First-principles data

According to transition-state theory on ωB97M-V//r2SCAN+rVV10, the reaction HfCl4 → HfCl3* + Cl* at a full inhibitor layer of octylphosphonic acid (bound by OctPO3H2 + OH* → PC8H17O3* + H* + H2O; 5.0 per nm²) on a-HfO₂ with a surface OH coverage of 6.7 per nm² (1.19 nm² surface unit cell, gas-phase pressure of 10 Pa) (remark: not checked against measurements; from a constrained structure, not a true saddle; one patch of a glass that a learned potential made; the reference layer relaxed to a lower form; with estimated vibrations) has a log10 of the rate constant of the reaction from the adsorbed state in s⁻¹ (250 °C) of -15.3.

At the transition-state theory on ωB97M-V//r2SCAN+rVV10 level, the reaction N-H* + Hf(MeCp)2Me(OMe) → N-Hf(MeCp)2Me* + MeOH (Hf(MeCp)2Me(OMe) = methoxo(methyl)bis(methylcyclopentadienyl)hafnium) on 2×1 reconstruction of Si(100) with one NH₂ and one H coadsorbed on each dimer and NH₂ at the same end of every dimer in a row (1.18 nm² surface unit cell, gas-phase pressure of 10 Pa) (remark: r2SCAN+rVV10 missed its lab check on sticking probabilities; a lower path may exist; crowded by its periodic images; with estimated vibrations) shows a log10 of the rate constant of the reaction from the adsorbed state in s⁻¹ (250 °C) of 1.1.

According to transition-state theory on rev-vdW-DF2//r2SCAN+rVV10, the reaction AlH3(NMe3) → AlH3* + NMe3* (AlH3(NMe3) = trihydrido(trimethylamine)aluminium) at a full inhibitor layer of aniline (bound by aniline → C6H6N* + ½ H2; 4.5 per nm²) on bare TiN(100) surface (1.78 nm² surface unit cell, gas-phase pressure of 10 Pa) (remark: not checked against measurements; a higher saddle may lie on the way; from a constrained structure, not a true saddle; its electronic state is in doubt; the inhibitors move aside, over an unknown barrier; with estimated vibrations) has a log10 of the rate constant of the reaction from the adsorbed state in s⁻¹ (250 °C) of -12.6.

According to transition-state theory on rev-vdW-DF2//r2SCAN+rVV10, the reaction Si-H* + MoO2Cl2 → Si-Cl* + MoHO2Cl on H-terminated Si₀.₅Ge₀.₅(100)-(2×1) (one H per dimer atom) (1.22 nm² surface unit cell, gas-phase pressure of 10 Pa) (remark: this method missed its lab check on sticking probabilities; one random arrangement of the alloy; with estimated vibrations) has a log10 of the rate constant of the reaction from the adsorbed state in s⁻¹ (250 °C) of 4.0.

According to transition-state theory on rev-vdW-DF2//r2SCAN+rVV10, the reaction [C8H18O3P]* + Ru(tmm)(CO)3 → [C8H18O3P]Ru(tmm)(CO)2* + CO (Ru(tmm)(CO)3 = tricarbonyl(trimethylenemethane)ruthenium) at a full inhibitor layer of octylphosphonic acid (bound by OctPO3H2 → PC8H18O3* + ½ H2; 5.4 per nm²) on clean Cu(111) (1.48 nm² surface unit cell, gas-phase pressure of 10 Pa) (remark: not checked against measurements; an inhibitor lifts off the surface, over an unknown barrier; from a constrained structure, not a true saddle; with estimated vibrations) has a log10 of the rate constant of the reaction from the adsorbed state in s⁻¹ (250 °C) of -50.1.

At the transition-state theory on ωB97M-V//r2SCAN+rVV10 level, the reaction O-H* + Ru(tmm)(CO)3 → O-Ru(CO)3(tmm·H)* (Ru(tmm)(CO)3 = tricarbonyl(trimethylenemethane)ruthenium) at a full inhibitor layer of benzoic acid (bound by PhCOOH + OH* → C7H5O2* + H2O; 3.4 per nm²) on a-SiO₂ with a surface OH coverage of 4.1 per nm² (1.45 nm² surface unit cell, gas-phase pressure of 10 Pa) (remark: not checked against measurements; from a constrained structure, not a true saddle; one patch of a glass that a learned potential made; other bonds change too; the slab has a lower form; with estimated vibrations) shows a log10 of the rate constant of the reaction from the adsorbed state in s⁻¹ (250 °C) of -16.6.

According to transition-state theory on rev-vdW-DF2//r2SCAN+rVV10, the reaction N-H* + Ru(PhEt)(Et-chd) → N-Ru(PhEt)(Et-chd·H)* (Ru(PhEt)(Et-chd) = (1-ethyl-1,4-cyclohexadiene)(ethylbenzene)ruthenium) on amorphous Si₃N₄ functionalized with fluorine at 4.3 atoms/nm² and NH at 4.3 groups/nm² (1.16 nm² surface unit cell, gas-phase pressure of 10 Pa) (remark: this method missed its lab check on sticking probabilities; a lower path may exist; crowded by its periodic images; its edge-sharing tetrahedra may be unusually reactive; one patch of a glass that a learned potential made; the saddle may be that of another motion; the slab has a lower form; with estimated vibrations) has a log10 of the rate constant of the reaction from the adsorbed state in s⁻¹ (250 °C) of -3.1.

According to transition-state theory on optB88-vdW//r2SCAN+rVV10, the reaction MoO2Br* + H2 → (MoO2Br·H2)* (with its H-H bond parted) on a-WO₃ (4.1 OH nm⁻²), modelling the native oxide of tungsten, bearing the surface product of O-H* + MoO₂Br₂ → O-MoO₂Br* + HBr (1.46 nm² surface unit cell, gas-phase pressure of 10 Pa) (remark: not checked against measurements; a spin crossing wasn't calculated; one patch of a glass that a learned potential made; the path was followed in a higher electronic state; with estimated vibrations) has a log10 of the rate constant of the reaction from the adsorbed state in s⁻¹ (250 °C) of -7.3.

According to transition-state theory on optB88-vdW//r2SCAN+rVV10, the reaction Ru(acac)3 → Ru(acac)2* + acac* (Ru(acac)3 = tris(acetylacetonato)ruthenium) at a full inhibitor layer of acetic acid (bound by AcOH → C2H3O2* + ½ H2; 7.6 per nm²) on clean Ru(0001) (1.57 nm² surface unit cell, gas-phase pressure of 10 Pa) (remark: not checked against measurements; a surface atom is drawn up, over an unknown barrier; from a constrained structure, not a true saddle; with estimated vibrations) has a log10 of the rate constant of the reaction from the adsorbed state in s⁻¹ (250 °C) of -41.8.

According to transition-state theory on optB88-vdW//r2SCAN+rVV10, the reaction [Cl]* + Hf(NMe2)4 → NMe2* + [Cl]Hf(NMe2)3 (Hf(NMe2)4 = tetrakis(dimethylamido)hafnium) at a full inhibitor layer of dichlorodimethylsilane (bound by SiMe2Cl2 → SiC2H6* + 2 Cl*; 2.0 per nm²) on clean W(110) (1.48 nm² surface unit cell, gas-phase pressure of 10 Pa) (remark: not checked against measurements; from a constrained structure, not a true saddle; with estimated vibrations) has a log10 of the rate constant of the reaction from the adsorbed state in s⁻¹ (250 °C) of 1.3.

According to transition-state theory on rev-vdW-DF2//r2SCAN+rVV10, the reaction Ru(chd)(CO)2* + H2 → RuH(CO)2(chd·H)* on amorphous MoO3 with 4.1 OH per nm² (a model of molybdenum's native oxide), carrying the product of Ru(chd)(CO)3 → Ru(chd)(CO)2* + CO (1.46 nm² surface unit cell, gas-phase pressure of 10 Pa) (remark: not checked against measurements; its electronic state is in doubt; one patch of a glass that a learned potential made; the precursor's own reaction is doubtful; with estimated vibrations) has a log10 of the rate constant of the reaction from the adsorbed state in s⁻¹ (250 °C) of 5.4.

At the transition-state theory on optB88-vdW//r2SCAN+rVV10 level, the reaction RuO3(OH)* + H2 → RuHO2(OH)2* on disordered RuO2 layer on Ru(0001), with 3.8 OH per nm² (a model of ruthenium's native oxide), carrying the product of O-H* + RuO4 → O-RuO3(OH)* (1.57 nm² surface unit cell, gas-phase pressure of 10 Pa) (remark: not checked against measurements; its electronic state is in doubt; one patch of a glass that a learned potential made; the reference surface relaxed to a lower form; the surface rearranged as it relaxed; with estimated vibrations) shows a log10 of the rate constant of the reaction from the adsorbed state in s⁻¹ (250 °C) of 3.3.

At the transition-state theory on rev-vdW-DF2//r2SCAN+rVV10 level, the reaction Ru(cymene)(chd·H)* + H2 → Ru(chd·H)(H2)* + cymene (with the co-reactant's H-H bond parted) on a-TiO₂:OH (4.1 per nm²) with O-Ru(cymene)(chd·H)* from the O-H* + Ru(cymene)(chd) step (1.46 nm² surface unit cell, gas-phase pressure of 10 Pa) (remark: not checked against measurements; a lower path may exist; an approximate top, which may be no true saddle; one patch of a glass that a learned potential made; with estimated vibrations) shows a log10 of the rate constant of the reaction from the adsorbed state in s⁻¹ (250 °C) of -5.1.

According to transition-state theory on HSE06-D3(BJ)//r2SCAN+rVV10, the reaction Ru(cymene)(chd) → Ru(cymene)* + chd (Ru(cymene)(chd) = (1,3-cyclohexadiene)(p-cymene)ruthenium) on a-Ta₂O₅ with a surface OH coverage of 4.7 per nm² (1.27 nm² surface unit cell, gas-phase pressure of 10 Pa) (remark: r2SCAN+rVV10 missed its lab check on sticking probabilities; a lower path may exist; its electronic state is in doubt; one patch of a glass that a learned potential made; the slab has a lower form; with estimated vibrations) has a log10 of the rate constant of the reaction from the adsorbed state in s⁻¹ (250 °C) of -14.8.

According to transition-state theory on rev-vdW-DF2//r2SCAN+rVV10, the reaction O-[C3H9Si]* + Ru(EtCp)2 → O-Ru(EtCp)* + [C3H9Si]EtCp (Ru(EtCp)2 = bis(ethylcyclopentadienyl)ruthenium) at a full inhibitor layer of (dimethylamino)trimethylsilane (bound by SiMe3(NMe2) + H* → SiC3H9* + C2H7N; 2.8 per nm²) on wurtzite CoO(0001) with 5.7 bridging OH per nm² (a model of native cobalt oxide) (1.40 nm² surface unit cell, gas-phase pressure of 10 Pa) (remark: not checked against measurements; from a constrained structure, not a true saddle; this method nearly closes the oxide's gap; with estimated vibrations) has a log10 of the rate constant of the reaction from the adsorbed state in s⁻¹ (250 °C) of -46.1.